Simulation summary

(100) K2MgGeS4 surface (space group C2, #5), slab thickness = 7.1 Å | HSE06 | IP 5.33 eV
Mg2CoBr6 (magnesium cobalt bromide) (space group P-31m, #162), 2D slab, 2 ML | HSE06 | IP 7.83 eV
(100) CaInO2Cl surface (space group C2/m, #12), slab thickness = 16.2 Å | LDA | IP 6.56 eV
(10-10) Ga5AlN3As3 surface (space group P31m, #157), slab thickness = 10.7 Å | PBEsol | IP 4.45 eV
MgNi3F8 (magnesium nickel fluoride) (space group R-3m, #166), 2D slab, 1 monolayer | r2SCAN+rVV10 | IP 7.94 eV
(100) Fr2HgF2Cl2 surface (space group I4/mmm, #139), slab thickness = 7.4 Å | PBEsol | IP 5.21 eV
(110) In3NP2 surface (space group Cmc2_1, #36), slab thickness = 11.5 Å | r2SCAN+D3(BJ)+SOC | IP 5.40 eV
SrAg2Te2 (strontium silver telluride) (space group P-3m1, #164), (10-11) face, slab thickness = 14.2 Å | LDA | IP 4.35 eV